HSEsol gives V(Rh)[0] in RhSn4 in No. 12 (30 atoms/cell) a density of states within about 0.4 eV of the Fermi energy of 0.358 states/eV per atom.
r²SCAN gives Lu(Ba) in Ba2LaRuO6 in No. 148 (1 out of 6) (remark: not the ground state) a max. atomic spin moment ms of 1.698 μ_B.
GGA-PBEsol predicts that FePt4Ni4(100) in No. 139 (t_film = 7.8 Å) has a net spin moment of 0.77 Bohr magnetons per atom.
r²SCAN gives BaNb7O9 in P4/mmm a density of states within about 0.4 eV of the Fermi energy of 0.249 states/eV per atom.
HLE17 gives Hf2Sn(101) in No. 140 (t_film = 12.9 Å) a density of states within about 0.2 eV of the Fermi energy of 0.578 states/eV per atom.
HISS gives Hf4GeC2Bi(11-20) in No. 187 (t_film = 5.0 Å) (remark: doubtful: it includes the strain energy of another functional's geometry) a surface energy of 2.02 J m-2.
HSE gives IrNi5 in No. 38 a theoretical Eg of 0.00 eV.
GGA-PBEsol predicts that V(Si)[0] (site 3 of 3) in CoSi4 in No. 152 (30 atoms/cell) (remark: doubtful: the average over energy may be far from the value at the Fermi level itself, and can even change the other way) has a density of states within about 0.4 eV of the Fermi energy of 0.280 states/eV per atom.
HSE gives Cd3Mg2S4Se in Imm2 a theoretical Eg of 1.36 eV.
HSE gives Al(Ni)[0] in Ti2NiAl in No. 139 (32 atoms/cell) a density of states within about 0.4 eV of the Fermi energy of 0.664 states/eV per atom.
DFT-LDA gives GaAl2As3(10-10) in No. 186 (t_film = 3.5 Å) a theoretical lowest direct bandgap of 2.001 eV.
HSE gives Fe3Pt(0001) in No. 166 (t_film = 3.4 Å) a vacuum work function of 4.16 eV.
r²SCAN gives Pb5Se5S in No. 12 a ΔHf of -0.50 eV/atom.
HSE predicts that Cd substituting for Zn (site 6 of 8) in Zn8S5Te3 in P3m1 (1 in 32) has a theoretical largest eigenvalue gap in the neighborhood of the Fermi level of 1.126 eV and a theoretical E_gap (HOMO-LUMO) of 1.126 eV.
HSE gives In2AlBSb4(010) in No. 8 (t_film = 8.6 Å) a theoretical lowest direct bandgap of 1.140 eV.
PET-MAD-S 1.6 (machine-learned potential) gives Hf2C(110) in No. 227 (t_film = 8.1 Å) a surface energy of 2.80 J m-2.
GAM predicts that BaSrAl4O8 in No. 1 has a Debye temperature from elastic constants of 437.0 K.
HSEsol predicts that Bi(Te) in Zr2N2Te in No. 194 (1 out of 6) has a density of states within about 0.4 eV of the Fermi energy of 0.111 states/eV per atom.
TM predicts that Al4BN4P in Cm (remark: doubtful: it includes the strain energy of another functional's geometry) has a ΔHf of -0.86 eV/atom.
r2SCAN-L gives Co6GaAl5 in No. 65 (remark: doubtful: the average over energy may be far from the value at the Fermi level itself, and can even change the other way) a density of states within about 0.4 eV of the Fermi energy of 0.513 states/eV per atom.
GAM gives Ni2PtF8(001) in No. 12 (t_film = 8.3 Å) (remark: not the ground state) a max. atomic spin moment ms of 1.652 μ_B.
r2SCAN+rVV10 gives V(Si)[0] in Y3NiGa3Si2 in No. 157 (27-atom supercell, referenced to the pure elements) a defect formation energy of 1.31 eV.
r²SCAN gives Pt2BiSb in No. 187 a density of states within about 0.4 eV of the Fermi energy of 0.478 states/eV per atom.
BEEF-vdW predicts that ordered PbS0.5Se0.5(010) in No. 69 (t_film = 15.0 Å) has a CBM depth below vacuum of 3.77 eV.